Calculated properties

AlMe2Cl adsorbed on fluorinated bixbyite In2O3(111), with 10.1 F per nm² (not dissociated, surface concentration 0.56E14 cm-2) was studied in ωB97M-V//r2SCAN+rVV10 (remark: not checked against measurements; one of several forms of this termination; counts from the monomer, though the vapour can be largely dimers; a bond of the surface opens), where its adsorption energy (negative if bound) equals -2.52 eV.
NC4H8 elimination from gaseous InCl2(NC4H8)⁺ yielding InCl2⁺ (ligand: pyrrolidino) was studied in ωB97M-V//ωB97X-D3(BJ) (remark: not checked against measurements; the ion is at best metastable), where its dissociation energy at 0 K equals 2.69 eV.
Within PBE0-D3(BJ)//ωB97X-D3(BJ), the gas-phase dissociative ionization e⁻ + Hf(OMe) → Hf⁺ + OCH3 + 2 e⁻ (remark: not checked against measurements; an atom's spin-orbit lowering may be too small) is found to have a thermochemical threshold energy at 0 K of 11.65 eV.
Within ωB97M-V//ωB97X-D3(BJ), the gas-phase dissociative electron attachment e⁻ + Si(SiH3)F2 → SiF2⁻ + SiH3 (remark: not checked against measurements) is found to have a thermochemical threshold energy at 0 K of 0.84 eV.